Crystal & Case & Functional & Remark & Result \\
\hline
a free-standing (001) film of 6 cation layers cut from tetragonal (P42/nmc) ZrO2 & indexed on a 3.6 × 3.6 × 5.2 Å cell, with 1 × (O replaced by 2 F) on each face per 26 Å² cell & r2SCAN+rVV10 & not checked against measurements; the film left that phase as it relaxed, and what it became depends on the search & surface excess energy per unit area, averaged over the top and bottom surfaces and referenced to the crystal and free HF and H₂O at 0 K -0.025 J/m2; relative energy (references: monoclinic P21/c bulk, free HF and free H₂O, 0 K) 54.1 meV per cation; ΔE per O → 2 F exchange vs. the bare slab (HF in, H₂O out, negative if favorable) -2.700 eV; abs. face-to-face vacuum-level offset 0.00 eV \\
a free-standing (111) film of 5 cation layers cut from polar orthorhombic (Pca21) Hf0.5Zr0.5O2 & polar axis c, Hf and Zr in alternate planes, with 1 × (O added as a peroxide) on each face per 45 Å² cell & one-shot HSE06 on r2SCAN+rVV10 orbitals and geometries & not checked against measurements; includes the effect of the field from its faces' net charge & surface excess energy per unit area relative to the parent crystal and gaseous O₂ at 0 K, averaged over both sides 1.413 J/m2; relative energy ΔE taking the bulk m-phase (P21/c) and isolated O₂ at 0 K as zero 466.5 meV per cation; ΔE per O added as peroxide (from bare film + O₂, ΔE < 0 favourable) 0.334 eV \\
freestanding (001)-oriented HfO₂ thin film 6 cation layers thick, cut from the ferroelectric orthorhombic Pca2_1 phase & polar axis c, with 1 × (3 O replaced by 2 N) on each face per 26 Å² cell, faces named by its polarization as cut & one-shot HSE06 on r2SCAN+rVV10 orbitals and geometries & not checked against measurements; the film left that phase as it relaxed, and what it became depends on the search & surface excess energy per unit area, averaged over the top and bottom surfaces and referenced to the crystal and free NH₃ and H₂O at 0 K 4.604 J/m2; relative energy (references: monoclinic P21/c bulk, free NH₃ and free H₂O, 0 K) 1326.8 meV per cation \\